Calculated properties

The reaction La-O-H* + AlMe3 → La-O-AlMe2* + CH4 (next cycle's ligand exchange; following O-H* + LaCp3 → O-La(C5H5)2* + CpH and then O-La(C5H5)2* + H2O → O-La(C5H5)(OH)* + CpH and then O-La(C5H5)(OH)* + H2O → O-La(OH)2* + CpH; the grafted La is bonded to two O and two OH of the surface) on (101)-oriented alpha-cristobalite SiO2 with a silanol number of 4.9 OH/nm2 (all single silanols) (1.63 nm² cell) was studied in r2SCAN+rVV10 (remark: the starting surface has a lower form), where its newly formed Al–O bond distance in the final state equals 1.69 angstrom.
The reaction O-AlMe2* + H2O → O-AlMe(OH)* + CH4 (co-reactant's ligand exchange; following O-H* + AlMe3 → O-AlMe2* + CH4; the grafted Al is bonded to two O and one OH of the surface) on monoclinic HfO2(001) hydroxylated to 7.6 bridging OH/nm² (1.06 nm² cell) was studied in r2SCAN+rVV10, where its newly formed Al–O bond distance in the final state equals 1.74 angstrom.
The reaction O-AlMe(OiPr)* + H2O → O-Al(OH)(OiPr)* + CH4 (co-reactant's ligand exchange; following O-H* + AlMe2(OiPr) → O-AlMe(OiPr)* + CH4; the grafted Al is bonded to one O and one OH of the surface) on hydroxylated hexagonal La2O3(0001) at a coverage of 10.0 OH per nm² (1.20 nm² cell) was studied in r2SCAN+rVV10, where its new Al-O bond length in the product equals 1.74 angstrom and its new H-O bond length in the product equals 0.97 angstrom.